Task: estimate the r2SCAN result for epsilon-Ag3Sn (Pmmn).
Answer: temperature coefficient of resistance (TCR) at 300 K 0.34 % per K, 77 K resistivity 2.1 micro-ohm cm, resistivity of a 8 nm nanowire along the most favorable of the three axes at 300 K 20 micro-ohm cm, 300 K current-weighted mean free path of conduction electrons 14 nm, Drude relaxation time at 300 K 12 fs and electronic thermal conductivity from the Wiedemann–Franz law at 300 K 76 W m⁻¹ K⁻¹

Task: estimate the r2SCAN result for ordered Mg0.5Zn0.5O (Pna21).
Answer: static εr 7